{"formula": "U2PtC2 (uranium platinum carbide)", "sg": "I4/mmm", "xc": "GGA-PBEsol", "density of states N(E) averaged over approximately E_F ± 0.4 eV [states/eV per atom]": 1.761, "degree of spin polarisation around E_F [%]": 54.10, "largest atomic spin magnetic moment [Bohr magnetons]": 0.875}
{"formula": "Sr2Ir5Ge4 (strontium iridium germanide)", "sg": "Fmmm", "case": "Va_Sr (q = 0), 33-atom simulation cell", "xc": "HSE", "density of states N(E) averaged over approximately E_F ± 0.4 eV [states/eV per atom]": 0.261}
{"formula": "TaSnSe2 (tantalum tin selenide)", "sg": "P63/mmc", "case": "Hf_Ta, site fraction 1/8", "xc": "HISS", "density of states N(E) averaged over approximately E_F ± 0.4 eV [states/eV per atom]": 0.327}
{"formula": "Mo5Ge3 (molybdenum germanide)", "sg": "C2/c", "case": "Zn_Ge (next to 10 Mo), site fraction 1/12", "xc": "LDA", "density of states N(E) averaged over approximately E_F ± 0.4 eV [states/eV per atom]": 0.613}